DFT results

According to r2SCAN+U, thulium orthochromite in Pnma has a formation energy from the elements of -3.29 eV per atom.
According to DFT-r2SCAN, Cu2CrO5 in I4_1/a has a maximum altermagnetic spin splitting of 0.28 eV, an average altermagnetic spin splitting of 0.071 eV and an E(lowest non-altermagnetic order) − E(lowest altermagnetic order) of 10.4 meV per magnetic atom.
At the r2SCAN+rVV10 level, RbNa3Pt2C4 in P-3m1 shows a mean atomic volume of 20.4 Å3/atom.
At the DFT-PBEsol level, RbK5O3 in P4/nmm shows a mean atomic volume of 21.4 Å3/atom.
At the DFT-r2SCAN level, K3Sc2Sb3 in C2/m shows a mean atomic volume of 36.8 Å3/atom.
At the DFT-PBEsol level, rubidium manganese trichloride in Pm-3m shows a bandwidth W of the frontier d manifold of 2.33 eV, a t_max (frontier d bands) of 0.319 eV and an on-site energy spread within the frontier d manifold of 0.67 eV.
According to DFT-r2SCAN, Cs2Na2TeSe in P4mm has a calculated density of 3.86 g/cm3, an energy relative to the most stable decomposition products of 10 meV/atom and a crystal binding energy relative to isolated atoms of 2.66 eV per atom.
According to r2SCAN+rVV10, caesium dichloroiodide in P4/mmm has a magnetic moment per atom of 0.00 μ_B/atom.